DFT results

Calculations on Ba6Y3Cu6Co3O22 [P2/m] with r2SCAN+U yield a net spin moment of 0.00 μB per atom.